DFT results

With r2SCAN+rVV10, we obtain for AlN(0001) with 75% of the surface Al atoms terminated by OH and 25% by H₂O, after replacement of 9.0 OH/nm² with Br (1.00 nm² surface cell) (remark: a rebuilt layer, which a real surface needn't reach; the polar slab has an unscreened field; the starting surface has a lower form) an initial-state mean Bader charge of the surface aluminum atoms that go on to bond 1 added Br of 2.52 e, a mean Bader charge of surface Al bonded to 1 added Br, after modification of 2.48 e, a starting mean length of the surviving Al–N back bonds at surface Al to which 1 added Br will be bonded of 1.894 Å and a mean bond distance from surface Al carrying 1 added Br to its back-bonded N neighbours, intact bonds, after modification of 1.890 Å.
With r2SCAN+rVV10, we obtain for GaN(10-10), with one NH2 on each top Ga and one H on each top N, after adsorbing 8.1 HF per nm² (0.99 nm² cell) an initial-state mean Bader charge of the surface nitrogen atoms that go on to bond 1 added H of -1.31 e and a mean Bader charge of surface N bonded to 1 added H, after modification of -1.27 e.
With r2SCAN+rVV10, we obtain for S-covered Ge(100) at 0.8 S atoms/nm², starting from the clean p(2×2) buckled-dimer surface (1.28 nm² surface cell) an initial-state mean Bader charge of the surface germanium atoms that go on to bond 1 added S of 0.07 e, a mean Bader charge of surface Ge bonded to 1 added S, after modification of 0.26 e, an initial mean bond distance to back-bonded Ge neighbors, intact bonds, for surface Ge that takes up 1 added S of 2.499 Å and a ⟨d(Ge–Ge)⟩ of the intact back bonds after modification for surface Ge bonded to 1 of the added S atoms of 2.442 Å.
Calculations on silicon (111) surface, initially bare with a (2×2) adatom and rest-atom structure, with 5.2 × 10¹⁴ I atoms/cm² adsorbed (1.53 nm² surface cell) with r2SCAN+rVV10 (remark: a rebuilt layer, which a real surface needn't reach) yield an initial-state mean Bader charge of the surface silicon atoms that go on to bond 1 added I of 0.05 e, a mean Bader charge of surface Si bonded to 1 added I, after modification of 0.39 e, an initial mean bond distance to back-bonded Si neighbors, intact bonds, for surface Si that takes up 1 added I of 2.399 Å and a ⟨d(Si–Si)⟩ of the intact back bonds after modification for surface Si bonded to 1 of the added I atoms of 2.393 Å.
With r2SCAN+rVV10, we obtain for Cu₂O(111), initially unterminated, after 7.3 O/nm² were exchanged for 2 Cl each (1.24 nm² surface cell) (remark: a rebuilt layer, which a real surface needn't reach) a Bader charge before modification (mean), lifted surface Cu bonded to 3 added Cl of 0.59 e, a mean Bader charge after the modification, lifted surface Cu bonded to 3 Cl of the added atoms of 0.58 e, a bond length d_avg before modification (unbroken backbonds to Cu neighbors, lifted surface Cu coordinated to 3 added Cl) of 2.528 Å and an avg. d(Cu–Cu) of intact backbonds after modification (lifted surface Cu bound to 3 added Cl) of 2.807 Å.
Calculations on I-covered Ru(0001) at a coverage of 7.9 I atoms/nm², starting from the clean surface (0.76 nm² surface cell) with r2SCAN+rVV10 yield an initial-state mean Bader charge of the surface ruthenium atoms that go on to bond 1 added I of -0.06 e, a mean Bader charge of surface Ru bonded to 1 added I, after modification of 0.05 e, an initial mean bond distance to back-bonded Ru neighbors, intact bonds, for surface Ru that takes up 1 added I of 2.656 Å and a ⟨d(Ru–Ru)⟩ of the intact back bonds after modification for surface Ru bonded to 1 of the added I atoms of 2.654 Å.
Calculations on the (2×1)-reconstructed Si₀.₅Ge₀.₅(100) surface with every dimer atom capped by a single H, after adsorbing 6.5 × 10¹⁴ O atoms/cm² (1.23 nm² surface cell) with r2SCAN+rVV10 (remark: a rebuilt layer, which a real surface needn't reach; one random arrangement of the alloy) yield a Bader charge before modification (mean), lifted surface Si bonded to 1 added O of 0.85 e and a mean Bader charge after the modification, lifted surface Si bonded to 1 O of the added atoms of 2.40 e.
With r2SCAN+rVV10, we obtain for initially bare hexagonal La2O3(0001), after adsorbing 1.7 HF per nm² (1.20 nm² cell) (remark: a rebuilt layer, which a real surface needn't reach) an initial-state mean Bader charge of the surface lanthanum atoms that go on to bond 1 added F of 2.08 e, a mean Bader charge of surface La bonded to 1 added F, after modification of 2.12 e, a starting mean length of the surviving La–O back bonds at surface La to which 1 added F will be bonded of 2.519 Å and a mean bond distance from surface La carrying 1 added F to its back-bonded O neighbours, intact bonds, after modification of 2.541 Å.
Calculations on the GaAs(110) surface carrying 5.9 adsorbed bromine atoms per nm², with no adsorbates beforehand (1.35 nm² surface cell) with r2SCAN+rVV10 (remark: a rebuilt layer, which a real surface needn't reach) yield an initial-state mean Bader charge of the surface gallium atoms that go on to bond 1 added Br of 0.70 e, a mean Bader charge of surface Ga bonded to 1 added Br, after modification of 0.85 e, a starting mean length of the surviving Ga–As back bonds at surface Ga to which 1 added Br will be bonded of 2.438 Å and a mean bond distance from surface Ga carrying 1 added Br to its back-bonded As neighbours, intact bonds, after modification of 2.439 Å.